Simulation summary

r²SCAN+rVV10 with HSE06 band edges run on rhombohedral NaErS2(10-14) on top of cubic Si(100), lattice match 4 (remark: 4f levels left out) finished: valence offset (film less substrate) = -2.16 eV, conduction offset (film less substrate) = -0.136 eV
r²SCAN+rVV10 with HSE06 band edges run on zinc-blende ZnTe(110) on top of monoclinic HfO2(10-1) finished: valence offset (film less substrate) = 2.33 eV, conduction offset (film less substrate) = -1.30 eV
r²SCAN+rVV10 with HSE06 band edges run on F-43m CdTe(110) on Fd-3m Ge(110) finished: valence offset (film less substrate) = -1.17 eV, conduction offset (film less substrate) = -0.545 eV; vs measured: the interface of Ge with CdTe: valence band offset 0.85 eV (Ge's edge is the higher, amorphous Ge on cleaved CdTe, photoemission), conduction band offset 0.08 eV (in size, amorphous Ge on cleaved CdTe, photoemission)
r²SCAN+rVV10 with HSE06 band edges run on trigonal La2O3(01-11) on top of hexagonal MgTe(10-10) finished: valence offset (film less substrate) = -1.39 eV, conduction offset (film less substrate) = 0.770 eV
r²SCAN+rVV10 with HSE06 band edges run on R-3m LaCuO2(01-12) on I-42m Cu2CdSiTe4(103), fit 2 finished: valence offset (film less substrate) = -1.99 eV, conduction offset (film less substrate) = 0.685 eV
r²SCAN+rVV10 with HSE06 band edges run on Fm-3m NaBr(100) on C2/c Li3TaO4(001) finished: valence offset (film less substrate) = 0.983 eV, conduction offset (film less substrate) = 0.163 eV
r²SCAN+rVV10 with HSE06 band edges run on trigonal Si3N4(10-10) on top of cubic ZrOS(110) finished: valence offset (film less substrate) = -0.0107 eV, conduction offset (film less substrate) = 2.65 eV
r²SCAN+rVV10 with HSE06 band edges run on wurtz-kesterite Ag2ZnSiS4(010) on top of monoclinic BiVO4(11-1) finished: valence offset (film less substrate) = 0.995 eV, conduction offset (film less substrate) = 0.836 eV
r²SCAN+rVV10 with HSE06 band edges run on tetragonal Cs2HgO2(001) on top of tetragonal CuGaS2(110), lattice match 2 finished: valence offset (film less substrate) = 1.45 eV, conduction offset (film less substrate) = 2.67 eV
r²SCAN+rVV10 with HSE06 band edges run on Pmn21 Ag3PS4(010) on P63mc ZnS(10-10) [4H polytype] finished: valence offset (film less substrate) = 0.443 eV, conduction offset (film less substrate) = -0.703 eV
r²SCAN+rVV10 with HSE06 band edges run on orthorhombic Mg2SiO4(100) on top of trigonal Ho2O2Se(01-11) (remark: 4f levels left out) finished: valence offset (film less substrate) = -1.86 eV, conduction offset (film less substrate) = 1.96 eV
r²SCAN+rVV10 with HSE06 band edges run on Fm-3m NaCl(110) on C2/c Bi2Se3O10(110), fit 2 finished: valence offset (film less substrate) = 0.579 eV, conduction offset (film less substrate) = 2.57 eV
r²SCAN+rVV10 with HSE06 band edges run on C2/c Y2SiO5(10-1) on P63mc CuI(10-10) finished: valence offset (film less substrate) = -3.23 eV, conduction offset (film less substrate) = 0.734 eV
r²SCAN+rVV10 with HSE06 band edges run on cubic BaO(100) on top of cubic GaAs(110) finished: valence offset (film less substrate) = 0.381 eV, conduction offset (film less substrate) = 2.30 eV
r²SCAN+rVV10 with HSE06 band edges run on cubic CdS(110) on top of tetragonal MgF2(101), lattice match 2 finished: valence offset (film less substrate) = 4.08 eV, conduction offset (film less substrate) = -3.44 eV
r²SCAN+rVV10 with HSE06 band edges run on rhombohedral RbLuS2(0001) on top of tetragonal CuGaSe2(101) finished: valence offset (film less substrate) = 1.38 eV, conduction offset (film less substrate) = 3.25 eV
r²SCAN+rVV10 with HSE06 band edges run on tetragonal YPO4(100) on top of cubic Si(111) finished: valence offset (film less substrate) = -4.40 eV, conduction offset (film less substrate) = 2.35 eV
r²SCAN+rVV10 with HSE06 band edges run on F-43m ZnS(110) on Pnna BiTaO4(010) finished: valence offset (film less substrate) = 1.34 eV, conduction offset (film less substrate) = 0.533 eV
r²SCAN+rVV10 with HSE06 band edges run on P-4m2 AlInAs2(100) [zincblende (110)] on R-3m KNdS2(10-14) (remark: 4f levels left out) finished: valence offset (film less substrate) = 1.69 eV, conduction offset (film less substrate) = 0.0116 eV
r²SCAN+rVV10 with HSE06 band edges run on trigonal Ce2N2Se(01-11) on top of cubic MgSe(100) finished: valence offset (film less substrate) = -0.0242 eV, conduction offset (film less substrate) = -0.686 eV
r²SCAN+rVV10 with HSE06 band edges run on Fm-3m RbF(100) on Pm-3m BaSnO3(100), fit 3 finished: valence offset (film less substrate) = -2.77 eV, conduction offset (film less substrate) = 2.39 eV
r²SCAN+rVV10 with HSE06 band edges run on monoclinic CuNbO3(021) on top of hexagonal PbI2(0001) [4H polytype] finished: valence offset (film less substrate) = 0.171 eV, conduction offset (film less substrate) = 0.213 eV
r²SCAN+rVV10 with HSE06 band edges run on hexagonal ZnO(10-10) on top of zircon-type TbVO4(110) (remark: 4f levels left out) finished: valence offset (film less substrate) = 0.879 eV, conduction offset (film less substrate) = -1.05 eV
r²SCAN+rVV10 with HSE06 band edges run on P2/c Lu2WO6(001) on Ama2 Sr2GeSe4(010) finished: valence offset (film less substrate) = -2.16 eV, conduction offset (film less substrate) = -0.0557 eV
r²SCAN+rVV10 with HSE06 band edges run on P-3m1 Nd2O3(01-11) on P-3m1 La2O3(01-11) (remark: 4f levels left out) finished: valence offset (film less substrate) = -0.0362 eV, conduction offset (film less substrate) = -0.0377 eV
r²SCAN+rVV10 with HSE06 band edges run on Ia-3 Lu2O3(100) on I41/a CaMoO4(001) finished: valence offset (film less substrate) = 0.823 eV, conduction offset (film less substrate) = 1.72 eV
r²SCAN+rVV10 with HSE06 band edges run on monoclinic ZrSe3(001) on top of zinc-blende AlSb(110) finished: valence offset (film less substrate) = -0.346 eV, conduction offset (film less substrate) = -0.953 eV
r²SCAN+rVV10 with HSE06 band edges run on rhombohedral MgTiO3(0001) on top of hexagonal MoSe2(0001) finished: valence offset (film less substrate) = -1.27 eV, conduction offset (film less substrate) = 2.59 eV
r²SCAN+rVV10 with HSE06 band edges run on trigonal Ho2O2Se(01-11) on top of trigonal SrMg2Sb2(10-11) (remark: 4f levels left out) finished: valence offset (film less substrate) = -1.32 eV, conduction offset (film less substrate) = 0.347 eV
r²SCAN+rVV10 with HSE06 band edges run on hexagonal WSe2(0001) on top of tetragonal La2Pd2O5(100) finished: valence offset (film less substrate) = 0.535 eV, conduction offset (film less substrate) = -0.910 eV
r²SCAN+rVV10 with HSE06 band edges run on Fm-3m KF(100) on F-43m BN(110) finished: valence offset (film less substrate) = -3.93 eV, conduction offset (film less substrate) = -1.32 eV
r²SCAN+rVV10 with HSE06 band edges run on orthorhombic RuSb2(010) on top of cubic InP(110) finished: valence offset (film less substrate) = 0.205 eV, conduction offset (film less substrate) = -0.655 eV